Calculations on C1 N1 Ti2 (space group P-3m1) (P-3m1 configuration, 100% heteroatomic pairs) with PET-OMat-S (machine-learned potential) yield an energy difference ΔE with respect to the P-3m1 arrangement having 33% dissimilar-atom pairs of -5.596 meV atom⁻¹.